* Cl4InTl3 [Pmmn, #59]: r²SCAN+rVV10 net magnetization 0.00 μB per atom